DFT results

clean Si(001)-(2×1), reaction C2H2(g) → C2H2* (addition to dangling bonds; one C atom bonds to each site) at neighbouring atoms of two dimers in one row (bare Ge and bare Ge), 2.36 nm² cell
functional: transition-state theory on HSE06-D3(BJ)//r2SCAN+rVV10
remark: r2SCAN+rVV10 missed its lab check on barriers; a state with two lone dangling bonds may have a lower, spin-polarized form
log10 of the rate of crossing the barrier in s⁻¹ (from the gas at 1 Torr, per free site, 400 °C): 4.3
log10 of the rate of crossing the barrier in s⁻¹ (from the gas at 1 Torr, per free site, 600 °C): 3.9
log10 of the rate of crossing the barrier in s⁻¹ (from the gas at 1 Torr, per free site, 800 °C): 3.7
log10 of the rate of crossing the barrier in s⁻¹ (from the gas at 1 Torr, per free site, 1000 °C): 3.6
log10 of the rate constant of crossing the barrier in s⁻¹ (from the adsorbed state, 400 °C): 9.4
log10 of the rate constant of crossing the barrier in s⁻¹ (from the adsorbed state, 600 °C): 10.0

a-SiO2 (4.1 Si-CH3/nm²), etch step (*O)2Si(CH3)2 + HF(g) → (*O)2SiF(CH3) + CH4(g) (HF replacing CH3), at the Si that starts bonded to O at 1.64, O at 1.65, C at 1.84 and C at 1.85 Å, whose 1.84 Å bond breaks, 1.45 nm² cell
functional: transition-state theory on HSE06-D3(BJ)//r2SCAN+rVV10
remark: r2SCAN+rVV10 missed its lab check on barriers; may include the release of crowding strain; one patch of a glass that a learned potential made; one site of one small amorphous model
log10 of the rate of crossing the barrier in s⁻¹ (from the gas at 1 Torr, per free site, 25 °C): -23.3
log10 of the rate of crossing the barrier in s⁻¹ (from the gas at 1 Torr, per free site, 250 °C): -12.3
log10 of the rate of crossing the barrier in s⁻¹ (from the gas at 1 Torr, per free site, 600 °C): -6.3
log10 of the rate constant of crossing the barrier in s⁻¹ (from the adsorbed state, 25 °C): -19.8
log10 of the rate constant of crossing the barrier in s⁻¹ (from the adsorbed state, 250 °C): -6.4
log10 of the rate constant of crossing the barrier in s⁻¹ (from the adsorbed state, 600 °C): 0.7

hydrogen-terminated Si(001)-2×1 surface, in-plane strain −1.5% (positive = tensile), reaction Si3H8(g) + H* → SiH3* + Si2H6(g) (exchange with a surface group; the molecule's Si atom gives one of its own H atoms to the leaving group, and takes the surface's) at a surface Si atom, 2.29 nm² cell
functional: transition-state theory on RPBE//r2SCAN+rVV10
remark: not checked against measurements; a higher saddle may lie on the way
log10 of the rate of crossing the barrier in s⁻¹ (from the gas at 1 Torr, per free site, 400 °C): -13.1
log10 of the rate of crossing the barrier in s⁻¹ (from the gas at 1 Torr, per free site, 600 °C): -9.7
log10 of the rate of crossing the barrier in s⁻¹ (from the gas at 1 Torr, per free site, 800 °C): -7.6
log10 of the rate of crossing the barrier in s⁻¹ (from the gas at 1 Torr, per free site, 1000 °C): -6.1